Computed values

Compound	Space group	Method	Result
Cl6Se4Ta	P-1	r2SCAN+rVV10 shifted to the HSE06 gap	refractive index n (λ → ∞) 2.28; high-frequency relative permittivity 5.18; n(589 nm) 2.40; birefringence Δn at long wavelengths 0.468; birefringence at 589 nm 0.659; direct absorption edge (α = 1 μm⁻¹) 1.38 eV
Al2MgSe2Te2	P1	r2SCAN+rVV10 shifted to the HSE06 gap	refractive index n (λ → ∞) 2.42; high-frequency relative permittivity 5.84; n(589 nm) 2.56; birefringence Δn at long wavelengths 0.039; birefringence at 589 nm 0.058; Abbe number Vd 13
Br6PbTlV	P312	r2SCAN+U+rVV10 shifted to the HSE06 gap	refractive index n (λ → ∞) 2.08; high-frequency relative permittivity 4.31; n(589 nm) 2.41; birefringence Δn at long wavelengths 0.090; birefringence at 589 nm 0.413; direct absorption edge (α = 1 μm⁻¹) 2.11 eV
Na2AgCuF8	P-1	r2SCAN shifted to the HSE06 gap	refractive index n (λ → ∞) 1.60; high-frequency relative permittivity 2.57; n(589 nm) 1.64; birefringence Δn at long wavelengths 0.338; birefringence at 589 nm 0.380; Abbe number Vd 21
Cu2Al2Te3Se	C2	r2SCAN+rVV10 shifted to the HSE06 gap	refractive index n (λ → ∞) 2.77; high-frequency relative permittivity 7.68; n(589 nm) 3.10; birefringence Δn at long wavelengths 0.014; birefringence at 589 nm 0.045; direct absorption edge (α = 1 μm⁻¹) 2.19 eV
Cs4KO6Re	C2/m	r2SCAN shifted to the HSE06 gap	refractive index n (λ → ∞) 1.97; high-frequency relative permittivity 3.90; n(589 nm) 2.05; birefringence Δn at long wavelengths 0.024; birefringence at 589 nm 0.028; Abbe number Vd 17
Ba2InGaO5	Imma	r2SCAN shifted to the HSE06 gap	refractive index n (λ → ∞) 1.94; high-frequency relative permittivity 3.76; n(589 nm) 1.98; birefringence Δn at long wavelengths 0.024; birefringence at 589 nm 0.024; Abbe number Vd 29
Cu2MoO4	Fd-3m	r2SCAN shifted to the HSE06 gap	refractive index n (λ → ∞) 3.06; high-frequency relative permittivity 9.34; n(589 nm) 4.29; direct absorption edge (α = 1 μm⁻¹) 1.99 eV; theoretical optical absorption onset relative to Eg 0.00 eV; direct absorption edge (α = 10 μm⁻¹) 2.11 eV